compound & system & theory & remark & ΔE vs. bulk rutile (P42/mnm) [meV per cation] & energy of the parent bulk crystal relative to bulk rutile (P42/mnm) [meV per cation] \\
\hline
free-standing (100)-cut slab of Pbca TiO$_{2}$ (brookite) containing 10 layers of metal atoms & indices defined for lattice constants 9.2, 5.4, 5.1 Å, nothing adsorbed & PBEsol on r²SCAN+rVV10 geometries & not checked against measurements; these methods wrongly put other TiO2 phases below rutile & 133.7 & -41.9 \\